First-principles data

WMo3S8 in P-6m2 / PBE+D3(BJ) / a 3.150 Å / unit cell dimension c 24.17 Å / calculated density 5.824 g cm⁻³ / average nearest-neighbor distance 2.402 Å